DFT results

According to r²SCAN, a (010)-oriented monoclinic CoLaC2 surface (Cc) (d_slab = 5.4 Å) has a surface energy of 1.32 J/m2. At the r²SCAN level, a neutral vacant P site in filled skutterudite Ru4CeP12 (relative to the pure elements, supercell of 34 atoms) (remark: doubtful: it includes the strain energy of another functional's geometry) shows a defect formation energy of 3.38 eV. According to WC, the (010) surface of VAu (P21/m) (4.1 Å film) has a surface energy of 1.97 J/m2. According to PET-OMat-S (machine-learned potential), cubic NiIrScMg (F-43m) has a volume of 15.5 Å³/atom. At the BEEF-vdW level, monoclinic Ni3Pt2Co2 (Cm) shows a net moment of 0.84 μB/atom. At the PET-OMAD-S (machine-learned potential) level, rhombohedral V3N2 (R-3c) shows a bulk modulus of 270 GPa. At the HSE06 level, tetragonal Pt2TiScCa (I-4m2) shows a density of states within about 0.2 eV of the Fermi level of 0.660 states/eV per atom. According to HSE06, a (110)-oriented cubic CuPdYLa surface (F-43m) (d_slab = 7.5 Å) has a theoretical band gap of 0.00 eV. At the PBEsol level, monoclinic In3AuSr2 (Cm) shows an elastic Debye temperature of 200.2 K. At the r²SCAN+D3(BJ)-ATM level, a Ti substitutional on Ta in orthorhombic Ta2NaKO6 (Amm2) (on 1 of 6 sublattice sites) (remark: doubtful: the moment doesn't fit the electron count, so bands are partly filled on this k-mesh) shows a theoretical widest gap near the Fermi level of 2.406 eV and a theoretical gap between filled and empty levels of 0.000 eV. At the HSE06 level, a (100)-oriented tetragonal YTe2 surface (P4/nmm) (d_slab = 15.3 Å) shows a theoretical band gap of 0.00 eV. At the PET-OMat-S (machine-learned potential) level, triclinic PbSn2Si3C4Ge2 (P1) shows a bulk modulus of 88 GPa. According to HSE06, a (010)-oriented monoclinic Ga2TiF8 surface (C2/m) (d_slab = 6.9 Å) has an ionization energy of 8.39 eV. At the PET-OMAD-S (machine-learned potential) level, orthorhombic ordered Sr2Al0.5Ga2.5 (Amm2) shows an energy of formation of -0.44 eV/atom. According to PET-OMat-S (machine-learned potential), tetragonal Al5V4 (I4/mmm) (remark: without LO-TO splitting) has a top optical phonon of 361 cm-1. At the PBEsol level, orthorhombic Mn5FeGeGa (Amm2) shows a mean distance from Fe to its 12 nearest neighbours of 2.523 Å. At the PBEsol level, tetragonal Ag4RhSc5 (P4/mmm) shows a shear modulus (Hill average) of 32.38 GPa, a Young's modulus (Hill average) of 87.82 GPa, an elastic constant C11 of 124.9 GPa, an elastic constant C12 of 93.49 GPa, an elastic constant C13 of 86.54 GPa and an elastic constant C33 of 131.0 GPa. At the HSE06 level, thortveitite (Sc2Si2O7) shows a theoretical widest gap near the Fermi level of 6.386 eV and a theoretical gap between filled and empty levels of 6.386 eV. At the r²SCAN level, a Zn substitutional on Fe in cubic NbFeSr2O6 (Fm-3m) (on 1 of 4 sublattice sites) (remark: not the ground state) shows a lattice constant a of 7.941 Å, a mean distance from the doped site to its 6 nearest neighbours of 2.040 Å and a change in volume per atom of -0.462 %. At the HSE06 level, a Zr substitutional on La in tetragonal PdRuLaSi2 (I-4m2) (on 1 of 9 sublattice sites) shows a density of states within about 0.4 eV of the Fermi level of 0.342 states/eV per atom. According to rVV10, a nanosheet of monoclinic MoWNbSe6 (Cm) (layer count 2) (remark: doubtful: the average over energy may be far from the value at the Fermi level itself, and can even change the other way) has a density of states within about 0.2 eV of the Fermi level of 0.501 states/eV per atom. According to PBEsol, rhombohedral CdK2Cs2As2 (R-3m) has an elastic constant C33 of 33.72 GPa, an elastic constant C44 of 3.76 GPa, a highest zone-centre vibration of the computed cell of 256.9 cm⁻¹, a Poisson's ratio (Hill average) of 0.320, a longitudinal speed of sound in a polycrystal of 2.544 km/s and a transverse speed of sound in a polycrystal of 1.310 km/s. According to r²SCAN, an Al substitutional on Zn in trigonal ZnCuAgY3Mg3 (P3) (on 1 of 6 sublattice sites) has a density of states within about 0.4 eV of the Fermi level of 0.769 states/eV per atom. At the mBEEF level, a (101)-oriented MoSi2-type PdTi2 surface (I4/mmm) (d_slab = 5.9 Å) shows a density of states within about 0.2 eV of the Fermi level of 1.230 states/eV per atom. According to HSEsol, a thin film exposing the (101) face of Pd4Si (thickness ≈ 9 Å) has a theoretical band gap of 0.00 eV. At the PBEsol level, tetragonal Zn5AgPd4 (P4/mmm) shows a density of states within about 0.4 eV of the Fermi level of 0.266 states/eV per atom. At the PET-OMAD-S (machine-learned potential) level, a (101)-oriented tetragonal SnHf2 surface (I4/mcm) (d_slab = 12.9 Å) shows a surface energy of 1.60 J/m2. According to HSE06, a sheet of CaMgP2Se6 has an electron affinity of 3.72 eV. According to PBEsol, the (001) surface of NdY3S6 (P21/m) (10.6 Å film) has an electron affinity of 4.47 eV. According to PBEsol, a (10-10)-oriented hexagonal FeTaB surface (P-62m) (d_slab = 20.5 Å) (remark: doubtful: the cells may be in different spin or electronic states, so their differences needn't come from the stated change) has a surface energy of 4.09 J/m2. According to PBEsol, a neutral Si vacancy (next to 2 Ge, 2 Mo, 2 Si and 2 Ta) in TaMo3Ge4Si4 (Pm) (24-atom cell) has a density of states within about 0.4 eV of the Fermi level of 0.415 states/eV per atom. According to HSE06, a thin film exposing the (110) face of CuRuYLa (thickness ≈ 7 Å) has a work function of 3.18 eV.